| compound | case | theory | remark | quadrupole coupling C_Q of ¹⁷O [MHz] |
|---|---|---|---|---|
| reduced-density amorphous InGaZnO4 (ρ = 5.24 g cm⁻³) | O atom (bonded to 1 In, 1 Ga and 1 Zn; 2.79 Å from the defect) at interstitial H (charge -1; as H on metal; nearest metals In at 1.8 Å, In at 2.9 Å, Zn at 3.3 Å, In at 3.4 Å and Zn at 3.5 Å) | HSE06 on r2SCAN geometries | such values missed their lab check; a learned potential made the glass; usually not the lowest form at this charge | 6.34 |